Calculated properties

SrF2 (Fm-3m), fluorite-type structure, in tension along [100], other stresses relaxed by r2SCAN meta-GGA (remark: past the first instability in r2SCAN) -> elastic strain energy per atom under a tensile strain of 32.5% 483.6 meV/atom, elastic strain energy per atom under a tensile strain of 35% 554.8 meV/atom, elastic strain energy per atom under a tensile strain of 37.5% 629.3 meV/atom, elastic strain energy per atom under a tensile strain of 40% 706.7 meV/atom, elastic strain energy per atom under a tensile strain of 42.5% 786.8 meV/atom, elastic strain energy per atom under a tensile strain of 45% 869.0 meV/atom
clean Ru(0001) surface, band of the C-H stretch of CH3 bonded to Ru and Si (the lower in wavenumber of 2 such; 2 modes per cell) at the reacting site after the step SiHMe3 → SiMe3* + H*, 1.0 nm² cell by r2SCAN+rVV10 (remark: such values missed their lab check in r2SCAN+rVV10; the product may have lower forms) -> intensity-weighted average harmonic wavenumber 2608 cm⁻¹, anharmonic wavenumber estimated from a Morse potential 2416 cm⁻¹, harmonic freq. (deuterated, H → D) 1905 cm⁻¹
tetragonal P42/nmc HfO₂ with Si and Sn substituting 6.25% and 6.25% of the cations, respectively, stress-free, one quasi-random Hf28Si2Sn2O64 cell by DFT (PBEsol) (remark: the same calculation in r2SCAN+rVV10 missed its lab check; the tetragonal cell is distorted, and is tetragonal only on average; functionals disagree widely) -> mean strain-clamped static permittivity, electronic plus ionic 23.1, smallest principal static relative permittivity, strain-clamped 16.6, middle principal static relative permittivity at fixed strain 25.6, ε_max^S (static, largest principal value) 27.0
monoclinic zirconia, Mn substitutional on Zr, charge +1, spin 2, about C1 symmetry, nucleus: Mn with 6 O at 1.83 to 2.05 Å, part of the defect and with the most spin by PBEsol on HSE06 geometries (remark: not checked against measurements) -> manganese-55 quadrupolar coupling constant 16.3 MHz
Rh(111) with an adatom, reaction Rh(acac)3* → Rh(acac)3(g) at the added Rh atom (originally bonded to 3 Rh), 1.55 nm² cell by rev-vdW-DF2//r2SCAN+rVV10 (remark: not checked against measurements; a state may be metastable; crowded by its periodic images; its electronic state is in doubt; r2SCAN+rVV10's magnetism here may be an artefact) -> energy change on desorption of the etch product 3.03 eV
α-alumina, vacancy-Ge pair (Vac_O–Ge_Al), net spin 0 μB at charge +1 and 1 μB at charge 0 by r2SCAN meta-GGA (remark: such values missed their lab check) -> luminescence band width at 0 K for capture of an electron by the defect with charge +1 0.74 eV, FWHM at 0 K of the luminescence from hole capture by a centre of charge 0 0.71 eV
amorphous ternary oxide containing indium and gallium in a mole ratio of 1 to 1, O atom (neighbours Ga at 1.87 Å (which has 4 O), In at 2.00 Å (4 O), In at 2.25 Å (5 O); 2.16 Å from the defect) at an O vacancy (charge +2; the missing O was bonded to 3 In and 1 Ga; nearest metals In at 2.3 Å, Ga at 2.4 Å, In at 2.6 Å, In at 2.8 Å and In at 3.8 Å), 1 eV broadening, energy scale calibrated to ZnO's measured peak by r2SCAN with half a core hole (remark: not checked against measurements; a learned potential made the glass) -> X-ray absorption cross-section σ at O K-edge peak 1 of 4 0.86 Mb, cross section at the 2nd of 4 maxima in the O K-edge NEXAFS 1.02 Mb, O K-edge XANES peak cross-section (peak 3 of 4) 0.79 Mb, photoabsorption cross-section σ at O K-edge peak 4 of 4 0.44 Mb
amorphous In-Ga-Zn-O (In:Ga:Zn = 1:1:2), O atom (bonded to 1 Ga and 2 Zn; 3.42 Å from the defect) at an O vacancy holding one H (charge -1; as H on metal; the missing O was bonded to 1 In, 1 Ga and 2 Zn; nearest metals In at 2.0 Å, Zn at 2.0 Å, Zn at 2.1 Å, Ga at 2.2 Å and Zn at 3.4 Å) by HSE06 on r2SCAN geometries (remark: such values missed their lab check; a learned potential made the glass; metals trap two of the electrons, and in HSE06 such forms are almost never as stable as charge +1) -> ¹⁷O NMR quadrupolar coupling parameter C_Q 4.67 MHz
acid dissociation [Pb(C₂H₃O₂)(H₂O)₃]⁺(aq) ⇌ [Pb(C₂H₃O₂)(OH)(H₂O)](aq) + H₂O + H⁺(aq), ligand, in any protonation state: acetate by ωB97M-V/SMD//B3LYP-D4 with 12 explicit outer waters (remark: this method missed its lab check; the method's mean absolute error on like measurements is 1.6 log units) -> ionisation constant pKa at 25 °C 7.6, standard Gibbs free energy change for the reaction at 25 °C 43.4 kJ/mol
amorphous In-Ga-Zn-O (In:Ga:Zn = 1:4:1), O atom (bonded to 3 Ga; to 1 In and 2 Ga without the defect; 2.35 Å from the defect) at interstitial H (charge -1; as H on metal; nearest metals In at 1.9 Å, Ga at 1.9 Å, Zn at 2.6 Å, Ga at 2.8 Å and Zn at 3.1 Å) by r2SCAN meta-GGA (remark: such values missed their lab check; a learned potential made the glass; usually not the lowest form at this charge; includes a lasting rearrangement of the glass) -> ¹⁷O NMR quadrupolar coupling parameter C_Q 3.78 MHz, quadrupole asymmetry parameter η 0.46
baddeleyite-type hafnium oxide, Cu-Sc pair (Cuᵢ–Sc_Hf), in its lowest form at each charge by HSE06 hybrid DFT (remark: not checked against measurements) -> defect relaxation volume for q = 0 5.3 Å^3, formation energy sensitivity to equibiaxial tensile strain in the (001) plane for the defect with charge 0, ∂E_form/∂ε -86 meV/%, strain coefficient of the formation energy for uniaxial stress along [100], tension positive, charge state q = 0 -47 meV/%
bare MgO(100) surface, ordered monolayer of the sulfonic acid C8H18O3S (R-SO3H → RSO3* + H*, R = octyl, H* on a surface anion), 4.55 molecules per nm², 2 per cell by rev-vdW-DF2 (remark: this kind of calculation missed its lab check; such tilts were far too large) -> average chain tilt angle with respect to the surface normal 38.5 degrees
In(C₂H₅)₂F + Zn(C₂H₅)₂ → In(C₂H₅)₃ + Zn(C₂H₅)F (gas-phase ligand exchange) by PBE0-D3(BJ)//ωB97X-D3(BJ) (remark: not checked against measurements; the saddle lies below the separated products; part of the path wasn't followed, so the barrier may be higher) -> enthalpy change from the separated reactants to the singlet activated complex at 298 K -52.4 kJ/mol
amorphous In-Ga-Zn-O (In:Ga:Zn = 5:1:6), In atom (bonded to 5 O at 2.09 to 2.36 Å), defect-free, quenched sample 6 by r2SCAN with semicore states (remark: such values missed their lab check, which had only other elements; a learned potential made the glass) -> ¹¹⁵In NQCC (C_Q) -203 MHz
gaseous Ti(OEt)2, name: diethoxotitanium by G0W0@ωB97X-D3(BJ)//ωB97X-D3(BJ) (remark: not checked against measurements) -> binding energy of occupied level 1 counted down from the HOMO, degenerate levels counted once 6.5 eV, binding energy of occupied level 2 counted down from the HOMO, degenerate levels counted once 7.7 eV, binding energy of occupied level 3 counted down from the HOMO, degenerate levels counted once 10.1 eV, binding energy of occupied level 4 counted down from the HOMO, degenerate levels counted once 10.5 eV, binding energy of occupied level 5 counted down from the HOMO, degenerate levels counted once 13.2 eV, binding energy of occupied level 6 counted down from the HOMO, degenerate levels counted once 13.2 eV
reaction Ir(MeCp)(chd)* → Ir(cyclo[C(CH2)CHCHCHCH])(chd)* + H* on Ir(111) precovered with 5.6 CO per nm², 1.61 nm² cell, chd: 1,3-cyclohexadiene by harmonic transition-state theory on optB88-vdW//rev-vdW-DF2 (remark: the same calculation in rev-vdW-DF2 missed its lab check on clean surfaces' barriers; includes a transfer of charge that depends on the cell, and is probably overstated; may be too fast, as any rise to the separated fragments isn't counted) -> 200 °C forward rate constant, log10(k/s⁻¹) 4.5, 300 °C forward rate constant, log10(k/s⁻¹) 5.9, 400 °C forward rate constant, log10(k/s⁻¹) 6.8